{"compound": "bare Cu(111) slab", "system": "HfCl4 adsorbed on a full inhibitor layer of octylphosphonic acid (bound by OctPO3H2 → PC8H18O3* + ½ H2; 5.4 per nm²), 1.48 nm² surface unit cell", "method": "optB88-vdW//r²SCAN+rVV10", "remark": "not checked against measurements", "molecular adsorption energy (negative if bound) [eV]": -0.44}
{"compound": "amorphous SiO2 with 4.1 OH/nm²", "system": "reaction O-H* + AlH3(NMe3) → O-AlH2(NMe3)* + H2 (AlH3(NMe3) = trihydrido(trimethylamine)aluminium) at a full inhibitor layer of (dimethylamino)trimethylsilane (bound by SiMe3(NMe2) + H* → SiC3H9* + C2H7N; 2.8 per nm²), 1.45 nm² surface unit cell", "method": "HSE06-D3(BJ)//r²SCAN+rVV10", "remark": "not checked against measurements; one patch of a glass that a learned potential made; the slab has a lower form", "transition-state energy (relative to the separated reactants) [eV]": 0.78, "activation barrier (from the adsorbed state) [eV]": 1.26, "shift of the transition-state energy by the inhibitor (inhibited less uninhibited surface, each at its best site) [eV]": 1.55, "reaction energy (from the separated reactants to the adsorbed products) [eV]": -0.72, "reaction energy (from the separated reactants to the separated products) [eV]": -0.62}
{"compound": "bare W(110) slab", "system": "reaction [C5H7O2]* + Hf(MeCp)2Me2 → Me* + [C5H7O2]Hf(MeCp)2Me* (Hf(MeCp)2Me2 = dimethylbis(methylcyclopentadienyl)hafnium) at a full inhibitor layer of acetylacetone (enol) (bound by Hacac → C5H7O2* + ½ H2; 2.7 per nm²), 1.48 nm² supercell, gas pressure 10 Pa", "method": "transition-state theory on optB88-vdW//r²SCAN+rVV10", "remark": "not checked against measurements; a higher saddle may lie on the way; an unconfirmed saddle; the product can fall back, so it assumes a further step that takes 1 s; with estimated vibrations", "log10 of the net rate per site in s⁻¹, ignoring competing reactions (150 °C)": -21.0, "log10 of the net rate per site in s⁻¹, ignoring competing reactions (250 °C)": -17.6, "log10 of the net rate per site in s⁻¹, ignoring competing reactions (350 °C)": -16.6}
{"compound": "TiN(111) terminated by a full O overlayer where the next N plane would sit, with one H per three O", "system": "reaction O-[C6H11]* + HfCl4 → O-HfCl3* + [C6H11]Cl at a full inhibitor layer of 3-hexyne (bound by hexyne + H* → C6H11*; 3.1 per nm²), 1.62 nm² supercell, gas pressure 10 Pa", "method": "transition-state theory on rev-vdW-DF2//r²SCAN+rVV10", "remark": "not checked against measurements; from a constrained structure, not a true saddle; with estimated vibrations", "log10 of the rate constant of the reaction from the adsorbed state in s⁻¹ (250 °C)": -31.4}
{"compound": "p(2×2) asymmetric-dimer structure of clean Si0.5Ge0.5(100)", "system": "reaction Si3H8 → Si2H5* + SiH3*, 1.22 nm² supercell, gas pressure 10 Pa", "method": "transition-state theory on optB88-vdW//r²SCAN+rVV10", "remark": "r2SCAN+rVV10 missed its lab check on sticking probabilities; a lower path may exist; one random arrangement of the alloy; with estimated vibrations", "log10 of the net rate per site in s⁻¹, ignoring competing reactions (150 °C)": -0.3, "log10 of the net rate per site in s⁻¹, ignoring competing reactions (250 °C)": -0.5, "log10 of the net rate per site in s⁻¹, ignoring competing reactions (350 °C)": -0.6, "log10 of the net rate per site in s⁻¹, ignoring competing reactions (450 °C)": -0.7}
{"compound": "amorphous HfO2 with 6.7 OH/nm²", "system": "diethylzinc adsorbed on a full inhibitor layer of (dimethylamino)trimethylsilane (bound by SiMe3(NMe2) + H* → SiC3H9* + C2H7N; 2.5 per nm²), less one molecule per cell,, 1.19 nm² supercell, gas pressure 10 Pa", "method": "transition-state theory on r²SCAN+rVV10", "remark": "not checked against measurements; one patch of a glass that a learned potential made; with estimated vibrations", "log10 of the equilibrium fractional coverage by the intact molecule, ignoring reactions (250 °C)": -4.3}
{"compound": "bare Ru(0001) slab", "system": "RuO4 adsorbed on a full inhibitor layer of (dimethylamino)dimethyl(octyl)silane (bound by SiMe2(nOct)(NMe2) → SiC12H28N* + ½ H2; 1.9 per nm²), less one molecule per cell,, 1.57 nm² supercell, gas pressure 10 Pa", "method": "transition-state theory on r²SCAN+rVV10", "remark": "not checked against measurements; the reference layer relaxed to a lower form; with estimated vibrations", "log10 of the equilibrium fractional coverage by the intact molecule, ignoring reactions (250 °C)": 0.0}
{"compound": "bare Co(0001) slab", "system": "reaction MoCl5 → MoCl5* (between the inhibitors) at a full inhibitor layer of ethanol (bound by EtOH → C2H5O* + ½ H2; 5.4 per nm²), 1.47 nm² surface unit cell", "method": "optB88-vdW//r²SCAN+rVV10", "remark": "not checked against measurements; the inhibitors move aside, over an unknown barrier", "reaction energy (from the separated reactants to the adsorbed products) [eV]": -1.31}
{"compound": "bare Mo(110) slab", "system": "reaction Mo(CO)6 → Mo(CO)5* + CO* at a full inhibitor layer of 3-hexyne (bound by hexyne → C6H9* + ½ H2; 3.3 per nm²), less one molecule per cell,, 1.54 nm² surface unit cell", "method": "optB88-vdW//r²SCAN+rVV10", "remark": "not checked against measurements; from a constrained structure, not a true saddle; other bonds change too; the inhibitors move aside, over an unknown barrier; the top may be a constrained point on the way into the layer", "transition-state energy (relative to the separated reactants) [eV]": -0.28, "shift of the transition-state energy by the inhibitor (inhibited less uninhibited surface, each at its best site) [eV]": 4.04}
{"compound": "amorphous Al2O3 with 7.2 OH/nm²", "system": "reaction O-[C3H9Si]* + InCp → O-In* + [C3H9Si]C5H5 (InCp = (cyclopentadienyl)indium) at a full inhibitor layer of (dimethylamino)trimethylsilane (bound by SiMe3(NMe2) + H* → SiC3H9* + C2H7N; 2.7 per nm²), less one molecule per cell,, 1.11 nm² supercell, gas pressure 10 Pa", "method": "transition-state theory on r²SCAN+rVV10", "remark": "not checked against measurements; one patch of a glass that a learned potential made; the slab has a lower form; with estimated vibrations", "log10 of the net rate per site in s⁻¹, ignoring competing reactions (150 °C)": -19.3, "log10 of the net rate per site in s⁻¹, ignoring competing reactions (250 °C)": -15.6, "log10 of the net rate per site in s⁻¹, ignoring competing reactions (350 °C)": -13.0}
{"compound": "β-Si3N4(0001) functionalized with Si-H (6.0 nm⁻²) and NH (6.0 nm⁻²)", "system": "reaction Si-H* + Ru(tmm)(CO)3 → Si-Ru(CO)3(tmm·H)* (Ru(tmm)(CO)3 = tricarbonyl(trimethylenemethane)ruthenium), 1.50 nm² surface unit cell", "method": "ωB97M-V//r²SCAN+rVV10", "remark": "r2SCAN+rVV10 missed its lab check on barriers; from a constrained structure, not a true saddle", "activation barrier (from the adsorbed state) [eV]": 2.68, "transition-state energy (relative to the separated reactants) [eV]": 2.09}
{"compound": "a-MoO3 surface (4.1 OH nm⁻²) representing the native oxide of molybdenum", "system": "reaction [C4H12NSi]* + Ru(tmm)(CO)3 → [C4H12NSi]Ru(tmm)(CO)2* + CO (Ru(tmm)(CO)3 = tricarbonyl(trimethylenemethane)ruthenium) at a full inhibitor layer of bis(dimethylamino)dimethylsilane (bound by SiMe2(NMe2)2 + H* → SiC4H12N* + C2H7N; 2.0 per nm²), 1.46 nm² surface unit cell", "method": "HSE06-D3(BJ)//r²SCAN+rVV10", "remark": "not checked against measurements; one patch of a glass that a learned potential made", "reaction energy (from the separated reactants to the adsorbed products) [eV]": 0.43, "reaction energy (from the separated reactants to the separated products) [eV]": 0.62}